DFT results

Mn₃PtO [P4̄m2, #115] (+1.6% uniaxial strain along [110]) was studied in r²SCAN, where its mean strain normal to the load axis equals -0.450 %.
Within r²SCAN, CrCuTe₂ [P4/mmm, #123] (remark: doubtful) is found to have a density of electronic states g(E) within roughly 0.2 eV on either side of the Fermi level of 0.472 states/eV per atom and an avg. Fermi velocity vF of 6.948 10⁵ m/s.